DFT results

We ran ωB97X-D3(BJ) on gaseous WCl5(NHtBu) (name: (tert-butylamido)pentachlorotungsten) and found that its largest Cl-W-N angle is 170 degrees.